- wurtzite Al0.67Sc0.33N doped with 16.7% Y on the cation sites, (0001) film at -2% biaxial strain, one quasi-random Al24Sc16Y8N48 cell, uniform polarization reversal through the layered hexagonal structure: r2SCAN+rVV10 (remark: not checked against measurements) switching barrier 276.5 meV per formula unit, energy of the reversed state relative to the start, with the dopants left in place -0.9 meV per formula unit
- Si4O5N2 on (001) silicon, N dangling bond (backed by two Si) with added F (charge 0; 5.0 Å into the amorphous Si4O5N2 from the interface; nearest its centre are N at 0.7 Å, F at 0.7 Å and Si at 2.1 Å) in a stack: PBEsol on HSE06 geometries (remark: atoms' shifts narrowly missed their lab check; one small model of the interface) initial-state O 1s binding-energy shift caused by the defect (one atom 3.6 Å from the defect's centre) -0.10 eV, initial-state O 1s binding-energy shift caused by the defect (one atom 3.7 Å from the defect's centre) 0.00 eV, initial-state O 1s binding-energy shift caused by the defect (one atom 4.0 Å from the defect's centre) -0.01 eV, initial-state Si 2p binding-energy shift caused by the defect (one atom 4.0 Å from the defect's centre) 0.01 eV, initial-state O 1s binding-energy shift caused by the defect (one atom 4.1 Å from the defect's centre) 0.10 eV
- hexagonal lanthanum oxide, point defect Sb_La, net spin 1 μB at charge -1 and 0 μB at charge -2, in a metastable form at charge -1: HSE06 (remark: one charge is never the lowest (negative U); the host also self-traps holes; such energies were too low in their lab check) vertical emission energy if radiative (hole capture at charge -2) 2.22 eV, vertical photoionization energy (hole release from charge -1) 4.29 eV
- elementary step SiH3N(CH3)2* → SiH2N(CH3)2* + H* on CoSi(100) (Co/Si termination, CO precoverage 3.4 nm⁻²), 1.17 nm² cell: RPBE//rev-vdW-DF2 (remark: an adsorbed state may be short-lived; it may split as it lands) activation barrier from the adsorbed reactant 0.13 eV
- Si diffusion along the (11-22)[1-100] symmetric tilt grain boundary in hcp Ru: r2SCAN (remark: this method missed its lab check) segregation energy from its most stable site in bulk Ru (negative if bound) -0.33 eV
- wurtzite GaN [P63mc], Be on Ga's site next to F on N's site, charge +1, Cs symmetry, local vibrational mode: the 3rd highest of 5, in a phonon gap: RPBE at r2SCAN's lattice (remark: its lab check passed, but had no case like this) harmonic wavenumber 456 cm-1
- α-cristobalite SiO2(101) with 4.9 single silanols per nm², band of the umbrella of CH3 bonded to O (2 modes per cell) at the reacting site after the step O-Hf(OMe)3* + H2O → O-Hf(OH)(OMe)2* + MeOH (earlier: Hf(OMe)4 monomer binds at O-H and loses OMe as MeOH), 1.6 nm² cell: r2SCAN+rVV10 (remark: such values missed their lab check in r2SCAN+rVV10; the product may have lower forms) harmonic wavenumber of the band's lowest mode 1471 cm-1, harmonic wavenumber of the band's highest mode 1475 cm-1
- amorphous oxide with a metal composition of In:Ga:Zn = 3:1:1, O atom (bonded to 2 In and 1 Ga; 3.01 Å from the defect) at an O vacancy holding one H (charge +1; as H on metal; the missing O was bonded to 2 In and 2 Zn; nearest metals Zn at 1.9 Å, Zn at 1.9 Å, In at 2.1 Å, In at 2.5 Å and Zn at 3.7 Å): r2SCAN (remark: not checked against measurements; a learned potential made the glass; without the cell's charged background, about 0.2 eV higher per unit of positive charge; with the core hole its sign may differ) initial-state O 1s binding-energy shift (relative to its element's mean in the defect-free film) 0.18 eV, initial-state O 1s binding-energy shift (relative to the same atom without the defect) -0.03 eV
- ZB indium phosphide, (Be_In + P_In) complex, charge +1, Cs symmetry, local vibrational mode: the 10th highest of 14 found about its light atoms, in a phonon gap: r2SCAN (remark: its lab check passed, but had no case like this; further local modes may be missing; the cell may be too small) harmonic wavenumber 244 cm-1
- ordered Hf0.5Zr0.5O2 [No. 7], (Ta_Hf + H_i) complex, net spin 1 μB at charge +1 and 0 μB at charge 0, in a metastable form at charge +1: HISS (remark: one charge is never the lowest (negative U); a lower electronic state was found; the host also self-traps holes; such values missed their lab check) vertical emission energy if radiative (hole capture at charge 0) 0.95 eV
- clean anatase TiO2(101), O atom (bonded to C, and to Ti of the surface) of intact adsorbed acetic acid, coverage 0.86 per nm²: PBEsol ΔSCF on r2SCAN+rVV10 geometries (remark: not checked against measurements) core-level O 1s binding-energy shift (relative to O bonded to C in gaseous AcOH) -0.35 eV
- gaseous CoCp(C2Me2), name: (2-butyne)(cyclopentadienyl)cobalt: binary-encounter-Bethe (BEB) theory on Hartree-Fock orbitals with an ωB97M-V threshold (remark: not checked against measurements; its ionization threshold is unsure; a ground state's spin is unsure) electron-impact ionization rate coefficient (Maxwellian electrons, kT = 2 eV) 1.1e-15 m³/s, electron-impact ionization rate coefficient (Maxwellian electrons, kT = 3 eV) 6.6e-15 m³/s, electron-impact ionization rate coefficient (Maxwellian electrons, kT = 5 eV) 3.5e-14 m³/s, electron-impact ionization rate coefficient (Maxwellian electrons, kT = 10 eV) 1.6e-13 m³/s